{"compound": "film of P63/mmc Zn(0001) on F-43m ZnSe(110)", "lab value": "Zn on ZnSe: Schottky barrier for electrons 0.85 eV ((001) face, laterally homogeneous contact)", "method": "r2SCAN+rVV10 with HSE06 band edges", "remark": "this method failed a lab check: a barrier's change between two metals on one substrate", "Schottky barrier to the conduction band [eV]": 0.927, "Schottky barrier to the valence band [eV]": 1.41}
{"compound": "film of P63/mmc Ru(10-10) on C2/m SrBi2O4(100)", "method": "r2SCAN+rVV10 with HSE06 band edges", "remark": "this method failed a lab check: a barrier's change between two metals on one substrate", "Schottky barrier to the conduction band [eV]": 0.983, "Schottky barrier to the valence band [eV]": 2.55}
{"compound": "IrMg2B2", "space_group": "P4/mbm, tetragonal", "method": "DFT (PBEsol)", "net spin moment [μB per atom]": 0.0}
{"compound": "I-42d CuInSe2(110) covered by Fm-3m SrF2(110)", "method": "r2SCAN+rVV10", "separation work [J m⁻²]": 0.621, "minimum atom–atom distance between film and substrate [Å]": 2.15, "interface dipole (ID) [eV]": -1.53}